Simulation summary

Q: What does DFT-r2SCAN give for a neutral O-site vacancy (VO) in cubic HfScBa2O6 (space group Fm-3m, no. 225) (30-atom supercell)?
A: The average outward movement of the atoms coordinating the defect site is 0.157 Å and the maximum host-atom displacement is 0.289 Å.

Q: What does r2SCAN+D3(BJ) give for Sc substituting for Nb in 1T-NbSe2 (space group P-3m1) (11.1% Sc)?
A: The density of states within about 0.4 eV of the Fermi energy is 0.501 states/eV per atom.

Task: estimate the DFT-PBEsol result for Zn3Cd3B2P2O14 (space group P1) (remark: doubtful).
Answer: directionally averaged hole effective mass (harmonic mean) 3.358 m_e

Q: What does DFT-PBEsol give for monoclinic Al6NiCu4Co (space group P2/m, no. 10) (remark: doubtful)?
A: The density of states within about 0.4 eV of the Fermi energy is 0.282 states/eV per atom.

Q: What does HSE03 give for the orthorhombic SnCaBa(001) surface (space group Pnma, no. 62) (4.8 Å thick layer) (remark: doubtful: it includes the strain energy of another functional's geometry)?
A: The surface energy γ is 0.44 J/m2.

Q: What does DFT-PBEsol give for orthorhombic Ti3S (space group Cmcm, no. 63)?
A: The lowest zone-centre optic mode frequency (negative when imaginary) is 140.2 cm-1.

Task: estimate the PET-OMAD-S (machine-learned potential) result for a neutral In-site vacancy (VIn) in tetragonal InRu3Nb2 (space group P4/mmm, no. 123) (24-atom supercell, referenced to the pure elements).
Answer: ΔEf 1.52 eV

Q: What does MACE-MPA-0 (machine-learned potential) give for tetragonal CuThAsO (space group P4/nmm, no. 129)?
A: The atomic volume is 16.6 Å^3/atom.

Task: estimate the DFT-r2SCAN result for monoclinic Sc2Ba2O2Te3 (space group C2/m, no. 12) (remark: doubtful).
Answer: directionally averaged hole effective mass (harmonic mean) 0.438 m_e

Task: estimate the r2SCAN+D3(BJ) result for monoclinic SnVS2Se2 (space group P2/m, no. 10).
Answer: atomic volume 21.9 Å^3/atom

Task: estimate the SevenNet-0 (machine-learned potential) result for a Bi atom occupying a Ti lattice site (BiTi) in NiAs-type TiSe (space group P6_3/mmc, no. 194) (sublattice concentration 1/18).
Answer: energy of substitution 3.76 eV

Task: estimate the DFT-HSE06 result for the (010) surface of Sc3AsTe2 (space group C2/c) (12.0 Å film) (remark: doubtful: it includes the strain energy of another functional's geometry).
Answer: surface energy γ 1.14 J/m2

Task: estimate the vdW-DF-cx result for Hg substituting for In in In2Al3Sb5 (space group Cm) (1 in 6) (remark: doubtful: it includes the strain energy of another functional's geometry).
Answer: energy of substitution 0.72 eV

Task: estimate the r2SCAN+D4 result for the trigonal AlSiO3(10-10) surface (space group P-31m, no. 162) (8.2 Å thick layer).
Answer: calculated band gap 4.39 eV

Q: What does rMS-RPBEl give for the orthorhombic ZnHg2S3(100) surface (space group Cmc2_1, no. 36) (18.1 Å thick layer) (remark: doubtful: it includes the strain energy of another functional's geometry)?
A: The surface energy γ is 0.04 J/m2.

Task: estimate the DFT-r2SCAN result for the monoclinic Pb2Tl2Se3(110) surface (space group C2/m, no. 12) (12.4 Å thick layer).
Answer: ionization potential 4.69 eV

Q: What does SevenNet-l3i5 (machine-learned potential) give for a neutral P-site vacancy (VP) in orthorhombic ordered InP0.5As0.5 (space group Pca2_1, no. 29) (32-atom supercell, referenced to the pure elements)?
A: The ΔEf is 1.28 eV.

Task: estimate the optB88-vdW result for a (110) slab of CuAuYMg (around 7 angstroms thick, outermost gold swapped out for lithium).
Answer: E_vac − EF 3.27 eV

Task: estimate the revTPSS result for a Sn atom occupying an Al lattice site (SnAl) (next to 3 Mg and 6 Y) in trigonal AlYMg (space group P31m, no. 157) (sublattice concentration 1/9) (remark: doubtful: it includes the strain energy of another functional's geometry).
Answer: energy of substitution -1.04 eV

Q: What does DFT-HSE06 give for rhombohedral Cu2BaSi (space group R-3m, no. 166)?
A: The density of states within about 0.4 eV of the Fermi energy is 0.322 states/eV per atom.

Task: estimate the DFT-r2SCAN result for orthorhombic InPd2 (space group Pnma, no. 62).
Answer: lattice constant a 5.682 Å, b lattice parameter 4.211 Å, c 8.325 Å, crystal density 10.93 g/cm^3, ⟨dNN⟩ 2.736 Å and shortest interatomic distance 2.726 Å

Task: estimate the rev-vdW-DF2 result for a 2D sheet of rhombohedral MoCu2Cl6 (space group R-3, no. 148) (layer number N = 1).
Answer: net magnetic moment μ 0.22 μ_B/atom

Task: estimate the DFT-PBEsol result for the tetragonal RuMnLaP2(100) surface (space group I-4m2, no. 119) (4.0 Å thick layer).
Answer: ⟨dNN⟩ 2.375 Å, distance between the top and bottom atomic planes of the slab 2.549 Å and shortest interatomic distance 2.257 Å

Q: What does DFT-HSE06 give for beta-MoSi2?
A: The calculated largest spacing between adjacent energy levels near the Fermi level is 0.568 eV and the calculated occupied-unoccupied gap is 0.568 eV.

Task: estimate the PET-OMAD-S (machine-learned potential) result for monoclinic V4ZrHf3C6N2 (space group Pm, no. 6).
Answer: Hill shear modulus 178.6 GPa, VRH-averaged elastic modulus E 434.9 GPa, Γ-point frequency of the computational cell's topmost phonon branch 685.7 cm-1, Hf2V2C3N–Zr2V2C3N mixing energy (R-3m endmembers as reference) -0.471 meV/atom, Poisson's ratio (Voigt–Reuss–Hill average) 0.218 and longitudinal sound speed in the polycrystalline material 7.264 km s⁻¹

Task: estimate the DFT-PBEsol result for the rhombohedral Ag3Sc2Mg2(0001) surface (space group R-3m, no. 166) (21.3 Å thick layer).
Answer: density of states within about 0.2 eV of the Fermi energy 0.640 states/eV per atom

Task: estimate the vdW-DF-cx result for the (110) surface of MgRhCuSn (space group F-43m) (4.4 Å film) (remark: doubtful: it includes the strain energy of another functional's geometry).
Answer: surface energy γ 1.26 J/m2

Task: estimate the DFT-HSE06 result for the orthorhombic AlPtCa(010) surface (space group Pbcm, no. 57) (3.8 Å thick layer) (remark: doubtful: it includes the strain energy of another functional's geometry).
Answer: surface energy γ 1.32 J/m2

Q: What does DFT-PBEsol give for a (100) slab of Rb2PBr5 (film thickness ~12 Å, plane indexed on the ordered lattice, I replacing the outermost Br atoms)?
A: The ⟨dNN⟩ is 2.748 Å, the distance between the outermost atomic planes is 11.74 Å and the first-neighbor distance from a substitutional site to the film's host atoms is 2.643 Å.

Q: What does DFT-PBEsol give for a (100) slab of GaAuMg6 (~7 Å thick ({110} of the parent tetragonal lattice))?
A: The density of states within about 0.2 eV of the Fermi energy is 0.384 states/eV per atom.

Task: estimate the SG4 result for monoclinic Sc3AsS (space group P2_1/m, no. 11).
Answer: calculated band gap 0.00 eV

Q: What does DFT-r2SCAN give for orthorhombic GaBP2 (space group Cmmm, no. 65)?
A: The directionally averaged hole effective mass (harmonic mean) is 0.345 m_e, the Hill shear modulus is 71.99 GPa, the VRH-averaged elastic modulus E is 176.9 GPa, the GaP–BP mixing energy (P42/mnm endmembers as reference) is 153.0 meV/atom, the Poisson's ratio (Voigt–Reuss–Hill average) is 0.229 and the Vickers hardness (empirical model) is 10.87 GPa.